Simulation summary

HISS gives BaCa3Zn4Ge4 (C2/m) an average DOS within approximately ±0.4 eV of the Fermi level of 0.110 states/eV per atom and an energy relative to the composition-weighted average of BaZnGe and CaZnGe in their P63/mmc forms of 14.93 meV atom⁻¹. rMGGAC gives V4Si3Ge (R3) (remark: doubtful: the run may have ended in a false, metastable or unconverged electronic or spin state) an average DOS within approximately ±0.4 eV of the Fermi level of 0.529 states/eV per atom. GGA-PBEsol predicts that BaAgGe₃ (Fmm2, No. 42) has an average DOS within approximately ±0.4 eV of the Fermi level of 0.279 states/eV per atom and a frequency of the highest optical mode at Γ in the computed cell of 204.6 cm-1. GGA-PBEsol gives Ir₅Pt (P4/mmm, No. 123) an average DOS within approximately ±0.4 eV of the Fermi level of 1.035 states/eV per atom. HSE gives LaNi (C2/m, No. 12) an average DOS within approximately ±0.4 eV of the Fermi level of 0.828 states/eV per atom and a frequency of the highest optical mode at Γ in the computed cell of 241.6 cm-1. DFT-LDA gives cherepanovite (rhodium monoarsenide) an average DOS within approximately ±0.4 eV of the Fermi level of 0.466 states/eV per atom. DFT-LDA predicts that BaRaPdO₃ (C2/c, No. 15) has an average DOS within approximately ±0.4 eV of the Fermi level of 0.263 states/eV per atom. LDA+SOC predicts that Lu₂CuO₄ (Cmce, No. 64) (constrained to the La₂CuO₄ lattice) has an average DOS within approximately ±0.4 eV of the Fermi level of 0.199 states/eV per atom. HSE gives Ca3Pb6BiSb2 (C2/m) an average DOS within approximately ±0.4 eV of the Fermi level of 0.447 states/eV per atom. GGA-PBEsol gives Y2ScPt6Pd3 (C2/m) an average DOS within approximately ±0.4 eV of the Fermi level of 0.682 states/eV per atom. r²SCAN predicts that Ni₅PtB₆ (Cm, No. 8) has an average DOS within approximately ±0.4 eV of the Fermi level of 0.274 states/eV per atom, a frequency of the highest optical mode at Γ in the computed cell of 780.1 cm-1 and an energy relative to the composition-weighted average of PtB and NiB in their R-3m forms of -7.266 meV atom⁻¹. HISS gives ordered ScSe₀.₅S₀.₅ (R3m, No. 160) an average DOS within approximately ±0.4 eV of the Fermi level of 0.196 states/eV per atom. r2SCAN+D3(BJ)-ATM predicts that CaZnCdGaAl (C2, No. 5) has an average DOS within approximately ±0.4 eV of the Fermi level of 0.309 states/eV per atom. r2SCAN+D3(BJ)-ATM predicts that Sc6CuAuIn4 (I4/mmm) (-1.5% biaxial strain in the (001) plane) has an average DOS within approximately ±0.4 eV of the Fermi level of 0.772 states/eV per atom, a strain energy of 1.944 meV atom⁻¹ and an average in-plane stress (tensile positive) of -1.000 GPa. GGA-PBEsol predicts that La2Zn2Al4SiGe (Amm2) has an average DOS within approximately ±0.4 eV of the Fermi level of 0.453 states/eV per atom, a G_VRH of 41.36 GPa, a Young's modulus E in the Hill approximation of 106.7 GPa, a frequency of the highest optical mode at Γ in the computed cell of 335.0 cm-1, an energy relative to the composition-weighted average of LaZnAl₂Si and LaZnAl₂Ge in their I4mm forms of -0.036 meV atom⁻¹ and a ν_VRH of 0.290. HSE predicts that Ba2Ca6Zn3Ag (I4mm) has an average DOS within approximately ±0.4 eV of the Fermi level of 0.736 states/eV per atom and an energy relative to the composition-weighted average of BaCa₃Zn₂ and BaCa₃Ag₂ in their P4mm forms of 0.221 meV atom⁻¹.